First-principles data

formula & symmetry & functional & energy relative to the Fd-3m order [meV/atom] \\
\hline
TiW & Cmmm & EAM (force field) & -56.13 \\